DFT results

bare Mo(110) versus 4H-SiC(0001), with one H on each top Si atom, initial uptake of MoO2Cl2 with no inhibitor, precursor gas at 10 Pa / transition-state theory on rev-vdW-DF2//r2SCAN+rVV10 (no better than guessing on published processes) (remark: this method missed its lab check on sticking probabilities; first steps on ideal surfaces, not a film's selectivity; the limits are for a further step that takes 1 s or no time; this approach missed its lab check on selectivity; uptake on Mo(110) may be too high) / lower limit of log10 of the uptake rate on Mo(110) over that on H-terminated SiC (400 °C) 11.6 / lower limit of log10 of the uptake rate on Mo(110) over that on H-terminated SiC (550 °C) 10.3 / upper limit of log10 of the uptake rate on Mo(110) over that on H-terminated SiC (400 °C) 13.5 / upper limit of log10 of the uptake rate on Mo(110) over that on H-terminated SiC (550 °C) 14.1